Computed values

When hexagonal ZrB2(0001) on top of fcc Pt(111) is calculated with r2SCAN+rVV10, the work of separation is 6.05 J/m², the shortest distance across is 2.56 Å and the contact potential is -1.18 eV. We ran r2SCAN+rVV10 on monoclinic CuAl(001) on top of cubic Ar(110) (remark: this method failed a lab check: work of separation) and found that its work of separation is 0.112 J/m². We ran a dielectric-dependent hybrid + spin-orbit coupling on the β-Ga2O3/β-AlIn0.25Ga0.75O3 heterojunction grown on β-Ga2O3(−201) and found that its electron barrier from the first layer into the second is 0.657 eV, its computed first layer's gap is 5.05 eV and its computed second layer's gap is 5.75 eV. When the tetragonal Ag4SiO4(101)/cubic C(111) interface is calculated with r2SCAN+rVV10 with HSE06 band edges, the valence offset (film less substrate) is 0.519 eV. When face-centered cubic Ag(110) on top of monoclinic Bi2In4S9(101), lattice match 4 is calculated with r2SCAN+rVV10 (remark: this method failed a lab check: work of separation), the work of separation is 0.754 J/m². When AuCu3-type TmIn3(100) on top of bcc Nb(110), lattice match 3 is calculated with r2SCAN+rVV10, the work of separation is 2.89 J/m², the shortest distance across is 2.93 Å and the contact potential is -0.386 eV. We ran r2SCAN+rVV10 on Mo(110) on YOF(0001) (rhombohedral oxyfluoride structure) and found that its spacing is 2.37 Å. We ran r2SCAN+rVV10 on P-3m1 Sc2C(01-11) on P63/mmc MnTe(10-10) and found that its shortest distance across is 2.96 Å and its interface dipole is -1.24 eV. When monoclinic V2Se9(110) on top of monoclinic Al2O3(100) is calculated with r2SCAN+rVV10, the work of separation is 0.240 J/m², the shortest distance across is 2.69 Å and the interface dipole is -0.471 eV. We ran a dielectric-dependent hybrid + spin-orbit coupling on the Sr0.5Pb0.5ZrO3/BaZrO3 heterojunction grown on BaZrO3(001) (remark: this method failed a lab check: barrier for electrons) and found that its electron barrier from the first layer into the second is -0.183 eV. When Im-3m Na(110) on P2/c GdTaO4(11-1), fit 4 is calculated with r2SCAN+rVV10, the shortest distance across is 2.25 Å and the interface dipole is -0.120 eV. When CaFe2O4-type SrIn2O4(001) on top of tetragonal SnO2(110), lattice match 3 is calculated with r2SCAN+rVV10, the work of separation is 1.70 J/m², the shortest distance across is 2.05 Å and the interface dipole is -2.15 eV.